Computed values

crystal & symmetry & case & theory & defect formation energy at mid-gap under the most favorable growth conditions [eV] \\
\hline
PtSbSiS4Br3 & P-1 & B on Si's site & the study of a defect (r2SCAN+rVV10, against HSE06's band edges) & 1.86 \\